First-principles data

Crystal & Space group & Method & States at the Fermi level [per eV per atom] \\
\hline
Al$_3$Ga$_2$Mg & C2/m & r2SCAN & 0.37 \\
AuSb$_2$Sc$_6$ & P$\bar{6}$2m & r2SCAN & 0.63 \\
CuMnO$_6$Ru & C2/c & r2SCAN+U & 0.13 \\
Pt$_3$Rh$_3$Ru$_2$ & Immm & r2SCAN & 0.99 \\